Task: estimate the PBE result for ordered InSb$_{0.75}$As$_{0.25}$ (No. 215).
Answer: volume 35 Å³/atom

Q: What does PET-OMat-S (machine-learned potential) give for the (010) surface of PdNiSi2 (Pmn21) (5.4 Å film)?
A: The surface energy is 1.5 J/m2.

Q: What does r2SCAN give for a neutral vacancy on the As sublattice (V$_{As}$) in a sheet of BAs (32-atom cell)?
A: The ionization energy is 5.3 eV.

Task: estimate the PBE0@PBE result for Sr$_{2}$F$_{3}$Cl(11$\bar{2}$0) surface (No. 160) (4.2 Å film).
Answer: calculated band gap 7.3 eV

Q: What does r2SCAN give for the (001) surface of ferruccite (NaBF4) (Cmcm) (3.4 Å film)?
A: The electron affinity is 1.0 eV.

Q: What does PET-OMat-S (machine-learned potential) give for the (111) surface of Cu3Ni (Pm-3m) (4.1 Å film)?
A: The surface energy is 1.6 J/m2.

Q: What does LDA give for a Bi-for-Si substitution (Bi$_{Si}$) in CdSnSi$_{2}$O$_{7}$ (No. 5) (1 in 6) (remark: doubtful: it includes the strain energy of another functional's geometry)?
A: The substitution energy is 7.7 eV.

Q: What does HSE06@PBE give for 3C-GeC?
A: The calculated band gap is 2.4 eV.

Task: estimate the PBEsol result for a Cd-for-In substitution (Cd$_{In}$) in Ag$_{6}$InSn (No. 123) (1 in 4).
Answer: density of states within about 0.4 eV of the Fermi level 0.295 states/eV per atom

Q: What does LDA give for a Bi-for-Se substitution (Bi$_{Se}$) in pyrite-type PdSe$_{2}$ (12.5% Bi)?
A: The density of states within about 0.4 eV of the Fermi level is 0.552 states/eV per atom.

Task: estimate the r2SCAN result for Cs$_{2}$PbCdBr$_{3}$Cl$_{3}$ (No. 47).
Answer: mean distance from Cl to its 2 nearest neighbours 2.742 Å

Task: estimate the MACE-MPA-0 (machine-learned potential) result for YSc$_{3}$InN$_{5}$ (No. 44) (remark: without LO-TO splitting).
Answer: highest zone-center phonon frequency 605 cm-1

Task: estimate the PBEsol result for a neutral vacancy on the Ge sublattice (V$_{Ge}$) in ordered Ge$_{0.1}$Si$_{0.9}$ (No. 160) (40-atom cell).
Answer: mean outward shift of the defect site's first shell of neighbours -0.321 Å and largest shift of a host atom 0.509 Å

Q: What does PBE give for a Zr-for-Ti substitution (Zr$_{Ti}$) (site 3 of 3) in HfTi$_{3}$C$_{2}$N$_{2}$ (No. 6) (1 in 12)?
A: The substitution energy is 0.3 eV.

Task: estimate the PBEsol result for a (010) film of CdAs (about 8 Å thick, with Bi for the outermost As).
Answer: ionization energy 4.1 eV

Task: estimate the HSE06@PBE result for GaAl$_{2}$Sb$_{3}$ (No. 156).
Answer: calculated band gap 1.0 eV